First-principles data

rev-vdW-DF2 run on Sr2AuGe (space group Amm2), on the lattice of Sr2IrGe finished: electronic density of states near the Fermi level (within about 0.2 eV) = 0.696 states/eV per atom, mean Fermi speed = 3.488 10⁵ m/s
r2SCAN run on Fe₃Al₂Sn (space group P3̄m1, No. 164) finished: electronic density of states near the Fermi level (within about 0.2 eV) = 0.599 states/eV per atom, electron spin polarization in an energy window around EF = -54.15 %, maximum local spin moment = 2.369 μ_B
HSE06 run on TiPt₆Pd (space group P4/mmm, No. 123), under 10 GPa finished: electronic density of states near the Fermi level (within about 0.2 eV) = 0.644 states/eV per atom
PBEsol run on IrPtAl₂ (space group Fm3̄m, No. 225) finished: electronic density of states near the Fermi level (within about 0.2 eV) = 0.599 states/eV per atom, mean Fermi speed = 5.084 10⁵ m/s, direction-averaged Drude plasma frequency = 6.460 eV, product of resistivity and electron mean free path, averaged over directions = 7.968 10⁻¹⁶ Ω m²
HSE03+SOC run on NbRuNiAl (space group I4̄m2, No. 119), under 2 GPa finished: electronic density of states near the Fermi level (within about 0.2 eV) = 0.197 states/eV per atom, mean Fermi speed = 2.661 10⁵ m/s
r2SCAN run on Mg₂Sc₂Au₄B (space group I4/mmm, No. 139) finished: electronic density of states near the Fermi level (within about 0.2 eV) = 0.520 states/eV per atom
HISS run on Zn4Ag4Ge (space group I4/mmm) finished: electronic density of states near the Fermi level (within about 0.2 eV) = 0.233 states/eV per atom
PBEsol run on W₂Mo (space group Cmmm, No. 65) finished: electronic density of states near the Fermi level (within about 0.2 eV) = 0.497 states/eV per atom, direction-averaged Drude plasma frequency = 7.443 eV, product of resistivity and electron mean free path, averaged over directions = 7.711 10⁻¹⁶ Ω m²